formula, space group, system, method, Be-Te bond length (most elongated bond of this type) under a tensile strain of 12.5% [Å], Be-Te bond length (most elongated bond of this type) under a tensile strain of 15% [Å], Be-Te bond length (most elongated bond of this type) under a tensile strain of 17.5% [Å], Be-Te bond length (most elongated bond of this type) under a tensile strain of 20% [Å], Be-Te bond length (most elongated bond of this type) under a tensile strain of 22.5% [Å], Be-Te bond length (most elongated bond of this type) under a tensile strain of 25% [Å]
BeTe, F-43m, "in tension along [100], other stresses relaxed", r²SCAN, 2.519, 2.537, 2.556, 2.576, 2.598, 2.620